Simulation summary

## spinel CdFe2O4 (Fd-3m)
r2SCAN+U with independent particles and r2SCAN+U's gap, at 589 nm results
birefringence at 589 nm (if below the direct band gap): 0.006
refractive index n at 589 nm (below the direct band gap): 2.56

## Cu3O14V4Zn (P1)
r2SCAN+U with independent particles and r2SCAN+U's gap, at 589 nm results
birefringence at 589 nm (if below the direct band gap): 0.334
refractive index n at 589 nm (below the direct band gap): 2.48

## MgGe(BO3)2 (R-3)
r2SCAN with independent particles and HSE06's gap, at 589 nm results
birefringence at 589 nm (if below the direct band gap): 0.083
refractive index n at 589 nm (below the direct band gap): 1.75

## CaAl2Si2-type As2BaMg2
r2SCAN with independent particles and HSE06's gap, at 589 nm results
birefringence at 589 nm (if below the direct band gap): 0.095
refractive index n at 589 nm (below the direct band gap): 3.41

## Mg2O3V (P-3m1)
r2SCAN+U with independent particles and r2SCAN+U's gap, at 589 nm results
birefringence at 589 nm (if below the direct band gap): 0.141
refractive index n at 589 nm (below the direct band gap): 2.02

## MgS5Zn4 (P3m1)
r2SCAN with independent particles and HSE06's gap, at 589 nm results
birefringence at 589 nm (if below the direct band gap): 0.008
refractive index n at 589 nm (below the direct band gap): 2.30

## AlInO3 (P63/mmc)
r2SCAN+rVV10 with independent particles and HSE06's gap, at 589 nm results
birefringence at 589 nm (if below the direct band gap): 0.043
refractive index n at 589 nm (below the direct band gap): 1.87

## olivine GeNaO4Y
r2SCAN with independent particles and HSE06's gap, at 589 nm results
birefringence at 589 nm (if below the direct band gap): 0.029
refractive index n at 589 nm (below the direct band gap): 1.74